At the GIPAW in r²SCAN-L, on the structure from r²SCAN level, In2Ga4O9 (space group C2/m) (element: Ga) shows a mean shift of ⁷¹Ga of 166 ppm and a largest span of ⁷¹Ga's shielding of 77 ppm.